Simulation summary

Q: What does PBEsol give for Al2O3: the α-Al2O3(0001) surface with 2 F, 2 O and 2 H added, structure 80b443?
A: The ΔE vs. initial structure is 1.56 eV.

Q: What does r2SCAN give for InP: InP with 1 Be, 1 Mg and 2 H added, and 2 In removed, structure 841a49?
A: The ΔE vs. initial structure is -0.55 eV.

Task: estimate the PBEsol result for CdTe: CdTe with 1 In and 1 P added, and 1 Cd and 2 Te removed, in charge state −2, structure ec6b93.
Answer: ΔE vs. initial structure 0.61 eV

Task: estimate the PBEsol result for HfO2: monoclinic HfO2 with 1 F, 3 O and 1 Si added, and 1 Hf removed, in charge state −1, structure 1774ff.
Answer: ΔE vs. initial structure 1.26 eV

Q: What does PBEsol give for SiC: 4H-SiC with 2 C added and 1 Si removed, structure bf0540?
A: The ΔE vs. initial structure is -0.83 eV.

Task: estimate the PBEsol result for Si: silicon with 1 C, 1 F and 1 H added, and 2 Si removed, structure f0574e.
Answer: ΔE vs. initial structure -0.84 eV

Task: estimate the PBEsol result for TiN: the TiN(001) surface with 2 O, 1 W and 3 H added, structure 69eed7.
Answer: ΔE vs. initial structure 0.54 eV

Q: What does PBEsol give for C: diamond with 1 N, 2 Si and 1 H added, and 4 C removed, in charge state −1, structure 5073ae?
A: The ΔE vs. initial structure is 0.00 eV.